Simulation summary

At the RPBE//r2SCAN+rVV10 level, the etch step *MoO2 + *F → MoO2F(g) (the Mo is an adatom, and takes F from the terrace) on Mo(110) with a terrace F coverage of 3.6 nm⁻² (1.12 nm² cell) (remark: not checked against measurements; the open-shell product is less sure) shows an overall reaction energy to the desorbed products of 3.45 eV, a reaction energy of the product desorption step of 2.72 eV and an E_des of the product from its lowest-energy adsorbed state found of 3.51 eV.